boron(III) bromide (BBr3) (P6_3/m), pressure: 8 GPa | LDA | K0: 57 GPa
MgHfNbAg (P4mm) | PET-MAD-S 1.6 (machine-learned potential) | K0: 92 GPa
BaNiGe2 (Cmcm) | MACE-MPA-0 (machine-learned potential) | K0: 57 GPa
Ta2Co3Cu (R-3m) | HSE06 | K0: 246 GPa
Ca3Cu2Hg2P4 (P-3m1) | BEEF-vdW | K0: 57 GPa
Zn5S2SeTe2 (Cm) | Stillinger-Weber (force field) | K0: 87 GPa
SrPbSe2 (P4/mmm) | PET-OMat-S (machine-learned potential) | K0: 42 GPa
Al8Sb7As (Fmm2) | PET-OMAD-S+D3(BJ) (machine-learned potential) | K0: 56 GPa
Ag2FeCuP2O8 (P-4) | PBEsol | K0: 58 GPa
Zr2CrN (P6_3/mmc) | PET-OMat-S (machine-learned potential) (remark: not the ground state) | K0: 107 GPa
Mn2Ga2Si (P-3m1) | PBEsol | K0: 135 GPa
Sr6CTeCl6 (P4/mmm) | GAM | K0: 30 GPa